[PBEsol on HSE06 geometries] ferroelectric orthorhombic HfO₂, defect pair of yttrium incorporated on the hafnium sublattice and zirconium incorporated on the hafnium sublattice, charge 0, spin 1/2, about C1 symmetry, nucleus: Hf with 7 O at 2.03 to 2.25 Å, 2.25 Å from the atom with the most spin (remark: the electron may be partly the host's own): net spin on the atom (in its Voronoi cell) = -0.004 electrons
[rev-vdW-DF2] clean β-Ga₂O₃(010), ordered monolayer of the carboxylic acid C11H5F17O2 (R-COOH → RCOO* + H*, R = 1H,1H,2H,2H-perfluorodecyl, H* on a surface anion), 2.91 molecules/nm², 2 per cell (remark: this kind of calculation missed its lab check): monolayer thickness (from the uncoated surface's top atom to the molecules', not counting H) = 12.2 Å
[harmonic transition-state theory on RPBE//rev-vdW-DF2] reaction Ir(C2H4)2(acac)* → Ir(C2H4)2* + acac* on Ir(111) precovered with 5.6 NH per nm², 1.61 nm² cell, acac: acetylacetonate (remark: the layer has a lower arrangement that the search missed; the search may have missed a lower arrangement of the layer; may be too fast, as any rise to the separated fragments isn't counted; the reactant is unbound in this method, so this means little): log10 of the forward rate constant in s⁻¹ (200 °C) = 10.5, log10 of the forward rate constant in s⁻¹ (300 °C) = 11.1, log10 of the forward rate constant in s⁻¹ (400 °C) = 11.4
[ωB97M-V//ωB97X-D3(BJ)] the reactant complex of the gas-phase ligand exchange HfHF3 + AlH3 → HfH2F2 + AlH2F, singlet (remark: not checked against measurements): enthalpy at 298 K relative to the separated reactants = -131.2 kJ/mol
[RPBE at r2SCAN's lattice] cuprite (Cu₂O), defect pair of nitrogen incorporated on the oxygen sublattice and an oxygen vacancy defect, charge -1, Cs but nearly C3v symmetry, local vibrational mode: the highest of 3 (remark: its lab check passed, but had no case like this; the structure may be metastable in r2SCAN): harmonic wavenumber = 727 cm-1
[PBEsol ΔSCF on r2SCAN+rVV10 geometries] hydroxylated α-quartz SiO₂(0001) (9.7 geminal OH/nm²), O atom (in a molecule with no bond to the surface; bonded to C; accepting 2 H bonds from O) of intact adsorbed acetic acid, adsorption density 0.70 nm⁻² (remark: not checked against measurements): core-level O 1s binding-energy shift (relative to O bonded to C in gaseous AcOH) = 0.39 eV
[LAK on r2SCAN geometries] amorphous In-Zn oxide (In:Zn = 1:3), O atom (bonded to 1 In and 3 Zn at 1.93 to 2.13 Å), defect-free, quenched sample 5 (remark: such values missed their lab check; a learned potential made the glass): quadrupole coupling C_Q of ¹⁷O = 1.51 MHz
[DFT (r2SCAN)] amorphous oxide with a metal composition of In:Ga:Zn = 1:1:4, Zn atom (neighbours O at 1.94, 2.03 and 2.04 Å; H at 1.69 Å; nearest metal Zn at 2.67 Å; 1.69 Å from the defect) at an O vacancy holding one H (charge +1; as H on metal; the missing O was bonded to 1 In and 3 Zn; nearest metals Zn at 1.8 Å, Zn at 1.8 Å, Zn at 2.0 Å, In at 2.4 Å and Ga at 3.6 Å) (remark: not checked against measurements; a learned potential made the glass; without the cell's charged background, about 0.2 eV higher per unit of positive charge; with the core hole its sign may differ): initial-state Zn 1s binding-energy shift (relative to its element's mean in the defect-free film) = 1.27 eV, initial-state Zn 1s binding-energy shift (relative to the same atom without the defect) = 0.72 eV